formula; space group; theory; result
KNa₂InF₆; R3; r2SCAN with spin–orbit coupling; electronic band gap at the r2SCAN+SOC level 6.07 eV
LaCoN; P4₂/mmc; r2SCAN; calculated band-gap energy 0.0 eV